Calculated properties

At the TPSS level, trigonal cesium palladium nickel hydride (Cs2PdNiH6) in No. 164 (remark: doubtful: it includes the strain energy of another functional's geometry) shows a formation energy of -0.14 eV/atom.
At the MS-PBEl level, tetragonal Mg-Zr-Co-Rh compound MgZrCoRh in No. 111 (remark: doubtful: it includes the strain energy of another functional's geometry) shows a formation energy of -0.45 eV/atom.
According to DFT-PBEsol, tetragonal Nb-Ag compound Nb4Ag in No. 87 has a formation energy of 0.17 eV/atom.
According to SCAN, CoAl6Ge2 in P-6 (remark: doubtful: it includes the strain energy of another functional's geometry) has a formation energy of -0.08 eV/atom.
At the DFT-r2SCAN level, orthorhombic ordered BeAg2Si0.5Ge0.5Se4 in No. 38 shows a formation energy of -0.39 eV/atom.
At the r2SCAN+D3(BJ) level, monoclinic ordered Zr0.5Ti0.5S1.5Se0.5 in No. 8 shows a formation energy of -1.63 eV/atom.
At the PET-OMAD-S (machine-learned potential) level, orthorhombic copper indium germanide (Cu3In2Ge) in No. 38 shows a formation energy of 0.14 eV/atom.
According to WC, tetragonal Co-Ni-Al compound Co4NiAl3 in No. 99 (remark: doubtful: it includes the strain energy of another functional's geometry) has a formation energy of -0.27 eV/atom.
According to AM05, rhombohedral Y3SbO6 in No. 148 (remark: doubtful: it includes the strain energy of another functional's geometry) has a formation energy of -2.88 eV/atom.
At the DFT (LDA) level, triclinic C4H6O2S2 in No. 2 (remark: doubtful: it includes the strain energy of another functional's geometry) shows a formation energy of -0.46 eV/atom.
According to DFT-PBEsol, triclinic ordered KAl0.5Ga0.5Se2 in No. 1 has a formation energy of -1.00 eV/atom.
According to SevenNet-l3i5 (machine-learned potential), tetragonal Ag-Cu compound Ag7Cu in No. 139 has a formation energy of 0.04 eV/atom.
At the DFT-r2SCAN level, trigonal SiC in No. 156 shows a formation energy of 0.53 eV/atom. Experimentally, SiC (β, cubic, F-43m) has a formation enthalpy of -0.338 eV/atom (298 K).
At the DFT-HSE06 level, monoclinic C4H7BrAtNS2 in No. 9 shows a formation energy of -0.19 eV/atom.
At the PET-OMat-S (machine-learned potential) level, orthorhombic scandium cobalt silicide (Sc3Co4Si4) in No. 71 shows a formation energy of -0.76 eV/atom.
According to AM05+SOC, orthorhombic lead tin telluride (PbSnTe2) in No. 47 (remark: doubtful: it includes the strain energy of another functional's geometry) has a formation energy of -0.29 eV/atom.